We ran LAK on r2SCAN geometries on a Ga atom (neighbours O at 1.82, 1.85 and 1.93 Å; nearest metal Ga at 2.61 Å; 3.27 Å from the defect) with the most spin in its sphere at an O vacancy holding one H (charge 0; as H on metal; the missing O was bonded to 3 Ga; nearest metals Ga at 1.5 Å, Ga at 2.0 Å, Ga at 3.0 Å, Ga at 3.2 Å and Ga at 3.3 Å) in Ga2O3 in the amorphous state (remark: not checked against measurements; a learned potential made the glass; the isotropic part lacks core polarization; this form is never the stable one in HSE06) and found that its Ga-69 isotropic HFCC is 2059 MHz, its ⁶⁹Ga hyperfine tensor principal component with the smallest absolute value is 1985 MHz, its intermediate-magnitude ⁶⁹Ga A-tensor principal component is 1988 MHz and its largest-magnitude principal component of the gallium-69 hyperfine interaction is 2202 MHz.